## reactant complex (RC) for Al(N(CH3)2)3 + O → Al(CH3NCH2)(N(CH3)2)2 + OH, a gas-phase abstraction, triplet electronic state
ωB97X-D3(BJ) results
C–H distance (bond broken in the reaction): 1.10 Å
MBO(C–H) for the bond broken during the reaction: 0.94
oxygen–hydrogen distance for the bond that the reaction forms: 2.64 Å
Mayer bond order (MBO) of the O–H bond created during the reaction: 0.00

## saddle point for the gas-phase AlH(CH3)2 + O → AlH(CH2)(CH3) + OH abstraction reaction, on the S = 1 surface
ωB97X-D3(BJ) results
length of the breaking C–H bond: 1.29 Å
Mayer bond order of the breaking C–H bond: 0.53
bond-forming O···H distance: 1.21 Å
BO_Mayer(O–H) of the forming bond: 0.43

## intermediate of the gas-phase oxidative addition Rh(hfac)(CO) + CH4 → RhH(hfac)(CH3)(CO), singlet, with both the old and the new bonds; hfac: hexafluoroacetylacetonate
ωB97X-D3(BJ) results
C–H distance (bond broken in the reaction): 1.14 Å
MBO(C–H) for the bond broken during the reaction: 0.81
rhodium–carbon distance for the bond that the reaction forms: 2.38 Å
Mayer bond order (MBO) of the Rh–C bond created during the reaction: 0.31
rhodium–hydrogen distance for the bond that the reaction forms: 1.87 Å
Mayer bond order (MBO) of the Rh–H bond created during the reaction: 0.22

## gas-phase Cu(Me-amd) + OH -> Cu(CH3NC(CH2)NCH3) + H2O, Me-amd: N,N'-dimethylacetamidinate
ωB97X-D3(BJ) results
internuclear separation of the reacting C–H bond in the first reactant: 1.10 Å
Mayer bond order in reactant 1 of the C–H bond involved in the reaction: 0.94
q_Hirshfeld(Cu) in the first reactant: 0.38 e
net atomic charge on the first reactant's reaction-site C from Hirshfeld population analysis: -0.11 e

## product complex of the gas-phase abstraction Rh(cod)Cp + F → Rh(cyclo[CH2CH2CHCHCH2CHCHCH])Cp + HF, doublet; cod: 1,5-cyclooctadiene
ωB97X-D3(BJ) results
C–H distance (bond broken in the reaction): 2.61 Å
MBO(C–H) for the bond broken during the reaction: 0.00
fluorine–hydrogen distance for the bond that the reaction forms: 0.95 Å
Mayer bond order (MBO) of the F–H bond created during the reaction: 0.90

## the transition state of the gas-phase abstraction Rh(MeCp)(chd) + Br → Rh(cyclo[C(CH2)CHCHCHCH])(chd) + HBr, doublet path; chd: 1,3-cyclohexadiene
ωB97X-D3(BJ) results
length of the breaking C–H bond: 1.61 Å
Mayer bond order of the breaking C–H bond: 0.28
bond-forming Br···H distance: 1.54 Å
BO_Mayer(Br–H) of the forming bond: 0.72

## transition state of the gas-phase abstraction Cu(iPr-amd) + NH2 → Cu(CH3CH(CH3)NC(CH2)NCH(CH3)CH3) + NH3, doublet path; iPr-amd: N,N'-diisopropylacetamidinate
ωB97X-D3(BJ) results
length of the breaking C–H bond: 1.47 Å
Mayer bond order of the breaking C–H bond: 0.53
bond-forming N···H distance: 1.37 Å
BO_Mayer(N–H) of the forming bond: 0.42

## saddle point for the gas-phase AlH(CH3)2 + F → AlH(CH2)(CH3) + HF abstraction reaction, via the spin-doublet route
ωB97X-D3(BJ) results
length of the breaking C–H bond: 1.70 Å
Mayer bond order of the breaking C–H bond: 0.26
bond-forming F···H distance: 1.02 Å
BO_Mayer(F–H) of the forming bond: 0.69

## gas-phase reaction Rh(EtCp)(CO)2 + NH2 ⟶ Rh(cyclo[C(CHCH3)CHCHCHCH])(CO)2 + NH3, an abstraction
ωB97X-D3(BJ) results
internuclear separation of the reacting C–H bond in the first reactant: 1.10 Å
Mayer bond order in reactant 1 of the C–H bond involved in the reaction: 0.94
q_Hirshfeld(Rh) in the first reactant: 0.21 e
net atomic charge on the first reactant's reaction-site C from Hirshfeld population analysis: -0.07 e

## transition state of the gas-phase abstraction Ni(tmeda)Cl2 + NH2 → Ni(CH3N(CH3)CH2CHN(CH3)CH3)Cl2 + NH3, doublet path; tmeda: tetramethylethylenediamine
ωB97X-D3(BJ) results
remark: spin-contaminated
length of the breaking C–H bond: 1.21 Å
Mayer bond order of the breaking C–H bond: 0.68
bond-forming N···H distance: 1.49 Å
BO_Mayer(N–H) of the forming bond: 0.30

## oxidative addition IrCl3(g) + CH4(g) → IrH(CH3)Cl3(g)
ωB97X-D3(BJ) results
remark: a species has a lower, rearranged form
C–H distance in the product (broken bond): 2.98 Å
Mayer's bond order for the ruptured carbon-hydrogen bond in the reaction product: 0.00
product Ir-C bond length (bond formed by the reaction): 1.99 Å
Mayer bond index for the Ir-C bond formed in the product: 1.02
product Ir-H bond length (bond formed by the reaction): 1.54 Å
Mayer bond index for the Ir-H bond formed in the product: 0.91

## transition state of the gas-phase abstraction Ni(Me-amd)2 + H → Ni(CH3NC(CH2)NCH3)(Me-amd) + H2, doublet path; Me-amd: N,N'-dimethylacetamidinate
ωB97X-D3(BJ) results
length of the breaking C–H bond: 1.34 Å
Mayer bond order of the breaking C–H bond: 0.49
H–H distance of the bond being formed: 0.95 Å
Mayer bond-order index for the developing H-H bond: 0.51